DFT results

Formula & Functional & Remark & Thermochemical threshold energy at 0 K [eV] \\
\hline
reaction WF$_2$Cl$_3$(g) + e⁻ → WFCl$_3$(g) + F⁻(g) & r2SCAN-D4//ωB97X-D3(BJ) & not checked against measurements & 1.52 \\
the gas-phase dissociative electron attachment e⁻ + MoBr(CO)3 → MoBr(CO)2⁻ + CO & r2SCAN-D4//ωB97X-D3(BJ) & not checked against measurements & -0.43 \\
gas-phase ion-pair formation e⁻ + YCl2(OEt) → YCl2⁻ + OEt⁺ (rearranged) + e⁻ & ωB97M-V//ωB97X-D3(BJ) & not checked against measurements & 9.73 \\
electron-impact ion-pair formation of B⁺ and O⁻ from gas-phase BO & CCSD(T)//ωB97X-D3(BJ) & not checked against measurements & 15.04 \\